DFT results

- W3Mo5N8 (P-3m1), ε_biax = -3% in the (0001) plane: DFT-PBEsol density of states N(E) averaged over approximately EF ± 0.4 eV 0.373 states/eV per atom, strain-induced change in total energy 48.19 meV/atom, mean biaxial stress (tension positive) -26.59 GPa
- Ni6MoSi6 (P6/mmm): revPBE (remark: doubtful) density of states N(E) averaged over approximately EF ± 0.4 eV 0.434 states/eV per atom
- Ag2GeO3 (Cmc21), fixed Na2GeO3 cell: DFT-PBEsol (remark: doubtful) density of states N(E) averaged over approximately EF ± 0.4 eV 0.061 states/eV per atom
- HfZrGe2Se8 (C222), under 4 GPa: LAK density of states N(E) averaged over approximately EF ± 0.4 eV 0.451 states/eV per atom
- Mg14AlGa (P-6m2): SCAN density of states N(E) averaged over approximately EF ± 0.4 eV 0.377 states/eV per atom
- SrHfBi2Sb2 (Aem2): DFT-PBEsol density of states N(E) averaged over approximately EF ± 0.4 eV 0.523 states/eV per atom
- ScB3N4 (Imm2), on the lattice of AlB3N4: DFT (LDA) density of states N(E) averaged over approximately EF ± 0.4 eV 0.093 states/eV per atom
- Ti3C2Si MAX phase, +3% biaxial strain in (0001), no Poisson relaxation: DFT (LDA) density of states N(E) averaged over approximately EF ± 0.4 eV 0.329 states/eV per atom
- Pb3Hg3S2Se4 (P4mm): DFT (LDA) (remark: doubtful) density of states N(E) averaged over approximately EF ± 0.4 eV 0.214 states/eV per atom
- Pt4S3Se4Te (Cm): DFT (LDA) density of states N(E) averaged over approximately EF ± 0.4 eV 0.320 states/eV per atom
- Ru2CoNiSi8 (P2/m): DFT-PBE density of states N(E) averaged over approximately EF ± 0.4 eV 0.368 states/eV per atom
- NbWAl10 (P312), ε_biax = +2% in the (0001) plane: LAK (remark: doubtful) density of states N(E) averaged over approximately EF ± 0.4 eV 0.268 states/eV per atom
- La3Ta2N3O4 (I-4m2), -1.5% [110] uniaxial strain: DFT-r2SCAN density of states N(E) averaged over approximately EF ± 0.4 eV 0.254 states/eV per atom, strain-induced change in total energy 2.042 meV/atom, uniaxial stress (tension positive) -3.066 GPa
- monoclinic Nb6C5, -2.4% [100] uniaxial strain: DFT-PBE density of states N(E) averaged over approximately EF ± 0.4 eV 0.354 states/eV per atom, strain-induced change in total energy 8.739 meV/atom, uniaxial stress (tension positive) -9.346 GPa
- Ta2NbWO8 (Imm2): DFT-PBE density of states N(E) averaged over approximately EF ± 0.4 eV 0.386 states/eV per atom
- CaMn2P2 (P-3m1), without spin polarization: DFT-r2SCAN density of states N(E) averaged over approximately EF ± 0.4 eV 1.044 states/eV per atom
- Bi7AsTe4 (P3m1): WC density of states N(E) averaged over approximately EF ± 0.4 eV 0.464 states/eV per atom
- W3MoGe2Si6 (C2/m), ε_biax = -3% in the (100) plane: DFT-r2SCAN density of states N(E) averaged over approximately EF ± 0.4 eV 0.123 states/eV per atom, strain-induced change in total energy 44.57 meV/atom, mean biaxial stress (tension positive) -18.20 GPa
- TaNbC (P3m1): r2SCAN+rVV10 density of states N(E) averaged over approximately EF ± 0.4 eV 0.305 states/eV per atom
- SiSe2 (Pa-3): PBEsol+D3(BJ) density of states N(E) averaged over approximately EF ± 0.4 eV 0.404 states/eV per atom
- AlVAs2I2 (Amm2), +3% [100] uniaxial strain: DFT (LDA) density of states N(E) averaged over approximately EF ± 0.4 eV 0.616 states/eV per atom, largest on-site spin moment 2.139 Bohr magnetons
- La3Ti2AlO9 (P-3m1), applied [0001]–[11-20] shear of +1.5%: DFT-PBE density of states N(E) averaged over approximately EF ± 0.4 eV 0.388 states/eV per atom, DOS spin polarization near EF 12.51 %, largest on-site spin moment 0.323 Bohr magnetons, strain-induced change in total energy 0.641 meV/atom, shearing stress (τ) 1.133 GPa
- MoSe2 (Pa-3), under 3 GPa: DFT-PBEsol density of states N(E) averaged over approximately EF ± 0.4 eV 0.684 states/eV per atom, DOS spin polarization near EF -10.03 %, largest on-site spin moment 1.521 Bohr magnetons
- TaW3C2 (P63/mmc), under 12 GPa: DFT-PBEsol density of states N(E) averaged over approximately EF ± 0.4 eV 0.655 states/eV per atom
- Co3Pt2Si10 (I4/mmm), fixed Co3Ni2Si10 cell: DFT-PBEsol density of states N(E) averaged over approximately EF ± 0.4 eV 0.208 states/eV per atom
- WSb2 (Pnnm): optB86b-vdW density of states N(E) averaged over approximately EF ± 0.4 eV 0.741 states/eV per atom
- NbSb2 (C2/m): WC density of states N(E) averaged over approximately EF ± 0.4 eV 0.258 states/eV per atom
- Fe2PtPd (Pmm2), without spin polarization: DFT-r2SCAN density of states N(E) averaged over approximately EF ± 0.4 eV 1.782 states/eV per atom
- Ta5N6 (P63/mcm), -0.5% [11-20] uniaxial strain: DFT-PBE (remark: doubtful) density of states N(E) averaged over approximately EF ± 0.4 eV 0.279 states/eV per atom
- Ti2IrNiSi2 (Pmn21), ε_biax = +1.5% in the (100) plane: DFT-PBEsol density of states N(E) averaged over approximately EF ± 0.4 eV 0.651 states/eV per atom, strain-induced change in total energy 5.387 meV/atom, mean biaxial stress (tension positive) 4.268 GPa
- La2YTi3O9 (P4/mmm), fixed La2YAl3O9 cell: DFT-PBE density of states N(E) averaged over approximately EF ± 0.4 eV 0.349 states/eV per atom
- Zn3O4 (Fd-3m): RPBE density of states N(E) averaged over approximately EF ± 0.4 eV 0.869 states/eV per atom